Compound & Case & Method & Remark & Result \\
\hline
the gas-phase reaction Mn(CO)4 → Mn(CO)3 + CO & - & PBE0-D3(BJ) & this method missed its lab check; the functionals disagree widely; a ground state's spin is unsure & bond dissociation enthalpy at 298 K 128.5 kJ mol⁻¹; ΔrS(298 K, 1 bar) 177 J/(mol K) \\
gas-phase reaction Ti(NCO)(OMe)3 → Ti(OMe)3 + NCO & - & ωB97M-V//PBE0-D3(BJ) & not checked against measurements & bond dissociation enthalpy at 298 K 409.2 kJ mol⁻¹; ΔG (298 K, 1 bar) 349 kJ mol⁻¹; ΔG (500 K, 1 bar) 306 kJ mol⁻¹; ΔG (700 K, 1 bar) 264 kJ mol⁻¹ \\
the gas-phase reaction BMe2(nPr) → BMe2 + nPr & - & CCSD(T)//PBE0-D3(BJ) & not checked against measurements & bond dissociation enthalpy at 298 K 418.5 kJ mol⁻¹ \\
gas-phase reaction SiCl4(PH3) → SiCl4 + PH3 & - & PBE0-D3(BJ) & not checked against measurements; a ligand is only loosely held & bond dissociation enthalpy at 298 K 4.0 kJ mol⁻¹; ΔrS(298 K, 1 bar) 81 J/(mol K) \\
the gas-phase reaction AlCl3(NHMe2) → AlCl3 + HNMe2 & - & CCSD(T)//PBE0-D3(BJ) & - & bond dissociation enthalpy at 298 K 182.3 kJ mol⁻¹ \\
the gas-phase reaction SiMe3(acac) → SiMe3 + acac & acac: acetylacetonato & ωB97M-V//PBE0-D3(BJ) & not checked against measurements & bond dissociation enthalpy at 298 K 415.0 kJ mol⁻¹; ΔG (298 K, 1 bar) 358 kJ mol⁻¹; ΔG (500 K, 1 bar) 317 kJ mol⁻¹; ΔG (700 K, 1 bar) 276 kJ mol⁻¹ \\
gas-phase reaction TaOCl3 → TaOCl2 + Cl & - & CCSD(T)//PBE0-D3(BJ) & - & bond dissociation enthalpy at 298 K 464.7 kJ mol⁻¹ \\
gas-phase reaction WOF4(NH3) → WOF4 + NH3 & - & PBE0-D3(BJ) & this method missed its lab check & bond dissociation enthalpy at 298 K 100.3 kJ mol⁻¹; ΔrS(298 K, 1 bar) 143 J/(mol K) \\
the gas-phase reaction Sc(SiH3)3 → Sc(SiH3)2 + SiH3 & - & CCSD(T)//PBE0-D3(BJ) & not checked against measurements; the program warned about an electronic state & bond dissociation enthalpy at 298 K 230.7 kJ mol⁻¹ \\
gas-phase reaction Ta(OH) → Ta + OH & - & ωB97M(2)//PBE0-D3(BJ) & not checked against measurements; spin-orbit coupling is treated only roughly & bond dissociation enthalpy at 298 K 459.0 kJ mol⁻¹ \\
gas-phase reaction InH(NMe2)2 → In(NMe2)2 + H & - & ωB97M(2)//PBE0-D3(BJ) & not checked against measurements & bond dissociation enthalpy at 298 K 296.9 kJ mol⁻¹ \\
gas-phase reaction CrO2Cl2 → CrO2Cl + Cl & - & CCSD(T)//PBE0-D3(BJ) & the program warned about an electronic state; a large T1 diagnostic & bond dissociation enthalpy at 298 K 291.3 kJ mol⁻¹ \\
gas-phase reaction PdMe2(cod) → PdMe(cod) + Me & cod: 1,5-cyclooctadiene & r2SCAN-D4//PBE0-D3(BJ) & not checked against measurements & bond dissociation enthalpy at 298 K 228.8 kJ mol⁻¹ \\
gas-phase reaction SnH3I → SnH3 + I & - & CCSD(T)//PBE0-D3(BJ) & - & bond dissociation enthalpy at 298 K 269.0 kJ mol⁻¹ \\
gas-phase reaction Co(C2H4)(CO)2(NO) → Co(CO)2(NO) + C2H4 & - & ωB97M-V//PBE0-D3(BJ) & this method missed its lab check; the functionals disagree widely; spin-contaminated & bond dissociation enthalpy at 298 K 86.2 kJ mol⁻¹; ΔG (298 K, 1 bar) 37 kJ mol⁻¹; ΔG (500 K, 1 bar) 3 kJ mol⁻¹; ΔG (700 K, 1 bar) -31 kJ mol⁻¹ \\
gas-phase reaction GeMe(OH)3 → Ge(OH)3 + Me & - & CCSD(T)//PBE0-D3(BJ) & - & bond dissociation enthalpy at 298 K 350.5 kJ mol⁻¹ \\
the gas-phase reaction La(allyl)3 → La(allyl)2 + allyl & - & CCSD(T)//PBE0-D3(BJ) & not checked against measurements; the program warned about an electronic state & bond dissociation enthalpy at 298 K 296.8 kJ mol⁻¹ \\
gas-phase reaction CaBr2 → CaBr + Br & - & PBE0-D3(BJ) & not checked against measurements & bond dissociation enthalpy at 298 K 418.8 kJ mol⁻¹; ΔrS(298 K, 1 bar) 121 J/(mol K) \\
gas-phase reaction TiCl2(NH2)2 → TiCl(NH2)2 + Cl & - & r2SCAN-D4//PBE0-D3(BJ) & - & bond dissociation enthalpy at 298 K 436.7 kJ mol⁻¹ \\
the gas-phase reaction Cu(hfac) → Cu + hfac & hfac: hexafluoroacetylacetonato & ωB97M(2)//PBE0-D3(BJ) & not checked against measurements & bond dissociation enthalpy at 298 K 381.5 kJ mol⁻¹ \\
gas-phase reaction Zr(SiMe3)Cl3 → ZrCl3 + SiMe3 & - & ωB97M(2)//PBE0-D3(BJ) & not checked against measurements & bond dissociation enthalpy at 298 K 232.4 kJ mol⁻¹ \\
gas-phase reaction AlH2(hmds) → AlH2 + hmds & hmds: bis(trimethylsilyl)amido & ωB97M(2)//PBE0-D3(BJ) & not checked against measurements & bond dissociation enthalpy at 298 K 473.8 kJ mol⁻¹ \\
gas-phase reaction Hf(MeCp)(NEtMe)3 → Hf(MeCp)(NEtMe)2 + NEtMe & - & PBE0-D3(BJ) & not checked against measurements & bond dissociation enthalpy at 298 K 357.8 kJ mol⁻¹; ΔrS(298 K, 1 bar) 219 J/(mol K) \\
gas-phase reaction Mo(iPrCp)2H2 → Mo(iPrCp)2H + H & - & PBE0-D3(BJ) & not checked against measurements & bond dissociation enthalpy at 298 K 269.2 kJ mol⁻¹; ΔrS(298 K, 1 bar) 124 J/(mol K) \\